Simulation summary

compound; system; theory; remark; result
SiH3Br* dissociation into SiH2Br* and H* on the Si-terminated C49-TiSi2(021) surface (a < c < b); -; optB88-vdW//rev-vdW-DF2; "the same calculation in rev-vdW-DF2 missed its lab check; the saddle has no imaginary mode on a rigid slab"; "forward activation barrier from the adsorbed reactant 0.07 eV; energy of the activated complex relative to the reactant in the gas phase -0.26 eV"
reaction Al(N(CH3)2)(hfac)* → Al(hfac)* + N(CH3)2* on Al-terminated θ-CuAl2(001); hfac: hexafluoroacetylacetonate; r2SCAN+rVV10//rev-vdW-DF2; "the same calculation in rev-vdW-DF2 missed its lab check; the barrier may be far too high, as the path may not begin at the reactant's lowest pose"; forward activation barrier from the adsorbed reactant 1.28 eV
WCl* dissociation to W* and Cl* on the W(110) surface; -; r2SCAN+rVV10//rev-vdW-DF2; the same calculation in rev-vdW-DF2 missed its lab check; forward activation barrier from the adsorbed reactant 0.55 eV
SiH3N(CH3)2* dissociation to N(CH3)2* + SiH3* on TaSi2(10-12)-Si; -; optB88-vdW//rev-vdW-DF2; "the same calculation in rev-vdW-DF2 missed its lab check; the saddle has no imaginary mode on a rigid slab"; "forward activation barrier from the adsorbed reactant 0.31 eV; energy of the activated complex relative to the reactant in the gas phase -1.17 eV"
elementary step CH3CHC* → CH2CHC* + H* at the Ni/Si-terminated (111) surface of NiSi; -; optB88-vdW//rev-vdW-DF2; the same calculation in rev-vdW-DF2 missed its lab check; forward activation barrier from the adsorbed reactant 1.23 eV
splitting of an adsorbed N2 molecule into 2 N adatoms on O-precovered Ru(0001), O coverage 11.8 nm⁻²; slab cell with a surface area of 1.02 nm²; RPBE//rev-vdW-DF2; the reactant is unbound in this method, so this means little; forward activation barrier from the adsorbed reactant 3.46 eV
the reaction CH3C(NH)NH2* → CH3C(N)NH2* + H* on Al/Co-terminated CoAl(110); -; rev-vdW-DF2; this method missed its lab check; "forward activation barrier from the adsorbed reactant 0.48 eV; energy of the activated complex relative to the reactant in the gas phase -1.31 eV"
I atom transfer from adsorbed AlClI to the Al-terminated Al3Ta(110) surface, leaving AlCl*; -; r2SCAN+rVV10//rev-vdW-DF2; the same calculation in rev-vdW-DF2 missed its lab check; forward activation barrier from the adsorbed reactant 0.64 eV
Al(CH3)F2* fragmentation step giving AlF2* + CH3* on an Mo(111) slab; -; optB88-vdW//rev-vdW-DF2; the same calculation in rev-vdW-DF2 missed its lab check; "forward activation barrier from the adsorbed reactant 0.64 eV; energy of the activated complex relative to the reactant in the gas phase -2.30 eV"
the reaction CCHCO* → CHC* + CO* on Ir(211); -; optB88-vdW//rev-vdW-DF2; the same calculation in rev-vdW-DF2 missed its lab check; forward activation barrier from the adsorbed reactant 0.39 eV
conversion of the ring species cyclo[CCCH2CH2CHCHCH2CH]* to cyclo[CCCH2CH2CCHCH2CH]* with release of H* onto Rh(211); -; r2SCAN+rVV10//rev-vdW-DF2; "the same calculation in rev-vdW-DF2 missed its lab check; the slab's lower magnetic state isn't used"; forward activation barrier from the adsorbed reactant 0.78 eV
CH3CH(CH3)NC(CH3)NC(CH3)CH3(ads) → CH3CH(CH3)NC(CH3)NC(CH2)CH3(ads) + H(ads) on Ni-terminated δ-Ni2Si(100) (axes b < a < c); -; optB88-vdW//rev-vdW-DF2; the same calculation in rev-vdW-DF2 missed its lab check; "forward activation barrier from the adsorbed reactant 0.64 eV; energy of the activated complex relative to the reactant in the gas phase -1.83 eV"
elementary step Hf(NH2)I2* → Hf(NH)I2* + H* at the Hf/N-terminated (100) surface of HfN; -; optB88-vdW//rev-vdW-DF2; "the same calculation in rev-vdW-DF2 missed its lab check; the program warned about an electronic state; the barrier may be too low, as DFT didn't follow the whole path"; forward activation barrier from the adsorbed reactant 0.66 eV
the reaction TaNCl3* → TaNCl2* + Cl* on N-terminated ε-TaN(10-11); -; rev-vdW-DF2; this method missed its lab check; forward activation barrier from the adsorbed reactant 0.02 eV
the reaction SiCl4* → SiCl3* + Cl* on Co(0001); -; RPBE//rev-vdW-DF2; "DFT didn't follow the whole path; the reactant is unbound in this method, so this means little"; forward activation barrier from the adsorbed reactant 1.07 eV
the reaction HCN* → CH* + N* on Si-terminated HfSi(210) (axes b < c < a); -; optB88-vdW//rev-vdW-DF2; the same calculation in rev-vdW-DF2 missed its lab check; "forward activation barrier from the adsorbed reactant 0.70 eV; energy of the activated complex relative to the reactant in the gas phase -0.98 eV"